{"formula": "NH adsorbed on TiN(111), with a full layer of NH in the places of the next N", "case": "molecular adsorption, coverage 1.08 nm⁻²", "xc": "vdW-DF2", "remark": "an idealized termination; a bond of the surface opens", "shortest bond length between an N atom of the adsorbate and an Ti atom of the surface [angstrom]": 1.74}